First-principles data

DFT-HSE06 run on zinc-blende ZnSe (F-43m), As on Zn's site finished: distance from the As atom to its nearest neighbour, Zn (charge -1) = 2.48 Å, displacement of the As atom from the lattice site (charge -1) = 0.88 Å
DFT-HSE06 run on wurtzite ZnO (P63mc, #186), arsenic-on-oxygen substitution (As_O) finished: distance from the As atom to its nearest neighbour, Zn (charge -1) = 2.26 Å, displacement of the As atom from the lattice site (charge -1) = 0.07 Å